Computed values

According to DFT (LDA), Ga₈Te₅Se₂S (Pm) (remark: doubtful: it includes the strain energy of another functional's geometry) has an energy of mixing from Ga8Te5Se3 and Ga8Te5S3 in the Pm structure of 1.767 meV/atom.